Calculated properties

compound  space group  theory  result  experiment
Sc₂HfO₅  C2/c  PBE0+SOC  calculated lowest direct band-gap energy E_dir 6.716 eV  -
CrF₃  R3̄c  DFT-PBEsol  maximum site-projected spin moment 2.521 μB  ordered moment = 3 μB (for Cr, 4.2 K)
Bi₄As₂Se₃S  Cm  DFT-PBEsol  v_t (polycrystal) 1.623 km s⁻¹; θ_D from the mean sound velocity 180.7 K  -
SrCu2O4  I41/a  DFT-PBEsol  formation enthalpy -1.34 eV/atom  -